Task: estimate the perturbation theory (r²SCAN) result for ZrSnO4 (No. 13) (temperature: 900, bands: hse06, carriers: holes, doping: 19).
Answer: electronic contribution to the dielectric constant as entered in AMSET 4.4

Task: estimate the perturbation theory (r²SCAN) result for orthorhombic LiGaS2.
Answer: electronic contribution to the dielectric constant as entered in AMSET 4.5

Task: estimate the perturbation theory (r²SCAN) result for cristobalite-type BAsO4 (No. 82).
Answer: electronic contribution to the dielectric constant as entered in AMSET 2.9

Q: What does perturbation theory (r²SCAN) give for MgAs2 (No. 98)?
A: The electronic contribution to the dielectric constant as entered in AMSET is 9.3.

Task: estimate the perturbation theory (r²SCAN) result for chalcopyrite CuAlSe2 (temperature: 600, bands: hse06, carriers: holes, doping: 19).
Answer: electronic contribution to the dielectric constant as entered in AMSET 7.0

Task: estimate the perturbation theory (r²SCAN) result for Ba2YInTe5 (No. 36).
Answer: electronic contribution to the dielectric constant as entered in AMSET 7.3

Q: What does perturbation theory (r²SCAN) give for ZnAlSbTe (No. 160)?
A: The electronic contribution to the dielectric constant as entered in AMSET is 9.0.

Q: What does perturbation theory (r²SCAN) give for Pb2TeS (No. 166)?
A: The electronic contribution to the dielectric constant as entered in AMSET is 17.8.

Q: What does perturbation theory (r²SCAN) give for Ag2BeGeO4 (No. 82)?
A: The electronic contribution to the dielectric constant as entered in AMSET is 4.3.

Q: What does perturbation theory (r²SCAN) give for ZnInON (No. 29)?
A: The electronic contribution to the dielectric constant as entered in AMSET is 6.7.

Q: What does perturbation theory (r²SCAN) give for chalcopyrite BeSnP2 (temperature: 300, bands: hse06, carriers: holes, doping: 19)?
A: The electronic contribution to the dielectric constant as entered in AMSET is 9.8.

Task: estimate the perturbation theory (r²SCAN) result for AgCd2AlS4 (I-42m).
Answer: electronic contribution to the dielectric constant as entered in AMSET 5.3

Task: estimate the perturbation theory (r²SCAN) result for Cu3VTe4 (No. 215).
Answer: electronic contribution to the dielectric constant as entered in AMSET 10.1

Q: What does perturbation theory (r²SCAN) give for CsInI2 (P21/c)?
A: The electronic contribution to the dielectric constant as entered in AMSET is 4.4.

Task: estimate the perturbation theory (r²SCAN) result for InGeSe3 (No. 148) (temperature: 600, bands: hse06, carriers: electrons, doping: 19).
Answer: electronic contribution to the dielectric constant as entered in AMSET 8.2

Task: estimate the perturbation theory (r²SCAN) result for Ga3AlN4 (No. 6).
Answer: electronic contribution to the dielectric constant as entered in AMSET 5.1